{"compound": "S_O near the a-HfO2/monolayer MoS2 interface", "system": "a-HfO2 side, 0.9 Å from interface 2, site with 3 Hf nearest neighbors", "method": "HISS", "remark": "one site in one model; a metastable level in HSE06; includes a wider rearrangement of the stack; the same calculation in HSE06 missed its lab check", "energy separation from the monolayer MoS2 VBM up to the (+1/0) transition level [eV]": 0.99}